Calculated properties

Task: estimate the B3LYP result for Mg$_{26}$CdSe$_{27}$ (space group Fm$\bar{3}$m, No. 225).
Answer: density 4.17 g/cm³ and energy above competing phases 133 meV/atom

Task: estimate the r2SCAN+rVV10 result for Hg$_8$Cd$_7$NbTe$_8$S$_8$ (space group P1, No. 1).
Answer: density 6.54 g/cm³, energy above competing phases 177 meV/atom, cohesive energy 2.42 eV/atom and states at Fermi level 0.12 per eV per atom

Task: estimate the r2SCAN+rVV10 result for HgTl2Sb (space group P4/mmm).
Answer: density 10.99 g/cm³, cohesive energy 2.01 eV/atom and states at Fermi level 0.399 per eV per atom

Task: estimate the r²SCAN result for Pd4Zn (space group R-3m).
Answer: density 11.14 g/cm³, energy above competing phases 77 meV/atom, cohesive energy 3.79 eV/atom and states at Fermi level 0.72 per eV per atom

Q: What does r2SCAN+rVV10 give for Y$_2$(CN$_2$)$_3$ (yttrium cyanamide) (space group R$\bar{3}$c, No. 167)?
A: The density is 2.80 g/cm³, the energy above competing phases is 31 meV/atom and the cohesive energy is 6.45 eV/atom.

Task: estimate the r²SCAN result for LaMgNi$_2$Sn$_2$ (space group P$\bar{3}$m1, No. 164).
Answer: density 6.96 g/cm³, energy above competing phases 36 meV/atom, cohesive energy 4.08 eV/atom and states at Fermi level 0.61 per eV per atom

Q: What does r2SCAN+rVV10 give for N2S3O2 (space group C2/c)?
A: The density is 2.23 g/cm³, the energy above competing phases is 309 meV/atom and the cohesive energy is 3.66 eV/atom.

Q: What does r2SCAN+rVV10 give for Ag$_3$TeS (space group P2$_1$/c, No. 14)?
A: The density is 7.57 g/cm³, the energy above competing phases is 87 meV/atom, the cohesive energy is 3.02 eV/atom and the states at Fermi level is 0.55 per eV per atom.

Task: estimate the r²SCAN result for KSrTbWO$_6$ (space group F$\bar{4}$3m, No. 216).
Answer: density 6.56 g/cm³ and energy above competing phases 29 meV/atom

Task: estimate the r²SCAN result for GdNiGa$_5$ (space group P4/mmm, No. 123).
Answer: density 7.72 g/cm³, energy above competing phases 36 meV/atom, cohesive energy 3.74 eV/atom and states at Fermi level 0.39 per eV per atom

Q: What does r2SCAN+U give for CaMnGeO$_4$ (space group Pnma, No. 62)?
A: The density is 4.08 g/cm³ and the energy above competing phases is -16 meV/atom.

Task: estimate the r²SCAN result for double perovskite barium magnesium tungstate (space group Fm$\bar{3}$m, No. 225).
Answer: density 7.21 g/cm³, energy above competing phases -54 meV/atom and cohesive energy 6.08 eV/atom